Calculated properties

| formula | space group | functional | bandgap calculated with spin–orbit coupling (SOC) [eV] |
|---|---|---|---|
| La2MgCBi | P4/mmm | r2SCAN+rVV10 | 0.00 |
| CaCuAu₄Zn₂ | R-3m | DFT-r2SCAN | 0.00 |
| Mn₄PuS₈ | R-3m | DFT-r2SCAN | 0.00 |
| HfNi₂Al₅ | I4/mmm | DFT-r2SCAN | 0.00 |
| PdGaSb | P42/mmc | DFT-HSE06 | 0.00 |
| SrLaAgSn | F-43m | DFT-r2SCAN | 0.00 |
| W₂RuB₂ | Pnnm | DFT-r2SCAN | 0.00 |
| Co2Ir | C2/m | DFT-r2SCAN | 0.00 |